Calculations on substitutional W on the In site neighboring substitutional Mg on the Zn site (WIn–MgZn) in IGZO [P2/m] (Ga and Zn ordered in rows, charge +3, on the In site with 6 O at 2.15 to 2.21 Å, atom: O with 1 W at 1.88 Å, 1 Mg at 2.09 Å and 1 In at 2.32 Å, 1.9 Å from the defect) with r2SCAN ΔSCF (remark: such values missed their lab check) yield an O 1s core-level shift relative to the same site in the perfect crystal of 1.59 eV, an O 1s core-level shift with respect to the site-averaged pristine bulk value of 1.35 eV, an initial-state O 1s binding-energy shift with respect to the corresponding site in the pristine crystal of 1.72 eV and a core-hole screening component of the oxygen 1s XPS chemical shift vs. the same crystallographic site in the defect-free crystal of -0.13 eV.

With r2SCAN, we obtain for Ca on C's site in C [Fd-3m] (remark: the spin is unsure) a local magnetic moment on the Ca atom in charge state -1, within its PAW sphere of 0.13 Bohr magnetons.